a-SiO₂ with free OH at 1.4 per nm², top Si atom (originally bonded to 4 O) carrying 2 CH3COO (the surface has 2 H on its O atoms), 1.45 nm² cell by r²SCAN+rVV10 (remark: a state may be metastable; another Si also takes a fifth neighbour, which the equation doesn't show; one patch of a glass that a learned potential made; the site is in a strained three-membered ring; the surface is metastable, as it has a lower form) → Si atom outward displacement 0.85 Å, remaining back-bond count of the Si atom to the surface 1